First-principles data

compound; symmetry; system; functional; r2SCAN plasma energy including any spin-orbit correction [eV]
HfZr2N; C222_1, No. 20; spin-orbit: if heavy; the bands' velocities (r2SCAN, with PBEsol's spin-orbit correction); 2.10
beta-W; -; -; the bands' velocities (r2SCAN, with PBEsol's spin-orbit correction); 3.22
Pd8In2Sb; P4/mmm, No. 123; -; the bands' velocities (r2SCAN, with PBEsol's spin-orbit correction); 4.13
TaW; Fd-3m; -; the bands' velocities (r2SCAN, with PBEsol's spin-orbit correction); 7.64
Ca2RhPtP2; Pmc2_1, No. 26; -; the bands' velocities (r2SCAN, with PBEsol's spin-orbit correction); 2.54
LiIr; P-6m2; -; the bands' velocities (r2SCAN, with PBEsol's spin-orbit correction); 5.60
Zr5Pb3; P6_3/mcm, No. 193; -; the bands' velocities (r2SCAN, with PBEsol's spin-orbit correction); 2.39
Y3Zr2Sb3; P4/mmm, No. 123; spin-orbit: if heavy; the bands' velocities (r2SCAN, with PBEsol's spin-orbit correction); 2.94
Ta2NiAs; P2_1/m, No. 11; -; the bands' velocities (r2SCAN, with PBEsol's spin-orbit correction); 3.27
rock-salt YSb; -; -; the bands' velocities (r2SCAN, with PBEsol's spin-orbit correction); 2.05